Simulation summary

At the r²SCAN with HSE06 band edges level, a vacancy on the F sublattice (V(F)) in monoclinic Pb2(SO4)F2 (C2/c) (remark: further charges may be stable) shows a 0–0 transition energy for hole capture starting from charge state -1 of 3.23 eV, a relaxation energy for hole capture in charge state -1 of 1.00 eV, an average phonon energy ⟨ħω⟩ for hole trapping at a defect of charge -1 of 29 meV, a lower-bound estimate of the Huang–Rhys parameter S for hole trapping in charge state -1 of 34.5, a ΔEb (classical, nonradiative hole capture, q = -1) of 1.23 eV and a peak emission energy Eem for hole capture at charge -1 (if radiative) of 2.22 eV.
According to hybrid DFT (HSE06), the (0 1 0) face of orthorhombic SrV2O5 (Pmmn) (top layer O, then V, O and SrO, from the bulk band edges) has an ionization energy of 6.23 eV.
At the DFT (r2SCAN) level, the (1 1 1) face of A15 V3Ir (top layer 3 V, then Ir) shows an E_vac − EF of 3.91 eV.
At the r²SCAN+U+rVV10 level, CrI3 (R-3) shows a net magnetisation M of the isolated layer of 3 μB per formula unit, a layer thickness d (between outermost atomic centres) of 3.15 angstrom, a monolayer strain on release from the crystal of 0.0 %, a bulk interlayer spacing of 6.64 angstrom and a closest interlayer contact distance of 4.16 angstrom.
At the r²SCAN+rVV10 with HSE06 band edges level, H at an interstitial site (H(i)) in tetragonal ordered Cd0.5Zn0.5Te (I-42d) (at the defect's most favorable μ limit) shows a formation energy E_f of the defect with charge +1 for a Fermi level at the top of the valence band of 1.17 eV and a formation energy E_f of the defect with charge -1 for a Fermi level at the top of the valence band of 3.18 eV.
At the r²SCAN+rVV10 with HSE06 band edges level, interstitial S in HfSnS3 (Pnma) (remark: further charges may be stable) shows a full width at half maximum of the emission band at 300 K for hole capture at charge -2 of 0.36 eV.
At the hybrid DFT (HSE06) level, the (100) surface of SrB4O7 (Pmn21) (ending in SrO over B, from the bulk band edges) shows an ionization energy of 5.83 eV.
At the hybrid DFT (HSE06) level, a Mg self-interstitial (Mg(i)) in cubic Mg2Sn (remark: further charges may be stable) shows an E(+2/+1) - E_VBM of 0.17 eV, an E_CBM - E(+2/+1) of 0.03 eV, an E(+1/0) - E_VBM of 0.20 eV and an E_CBM - E(+1/0) of 0.00 eV.